r2SCAN+rVV10 predicts that the reaction [C2H5O]* + Hf(NMe2)4 → NMe2* + [C2H5O]Hf(NMe2)3 (Hf(NMe2)4 = tetrakis(dimethylamido)hafnium) at a full inhibitor layer of ethanol (bound by EtOH → C2H5O* + ½ H2; 5.4 per nm²) on clean Co(0001) (1.47 nm² periodic slab model) (remark: an unconfirmed saddle) has a Bader charge of the reacting Co atom at the transition state of 0.13 e, a Bader charge of the reacting O atom at the transition state of -1.19 e, a Bader charge of the reacting Hf atom at the transition state of 2.48 e and a Bader charge of the reacting N atom at the transition state of -1.17 e.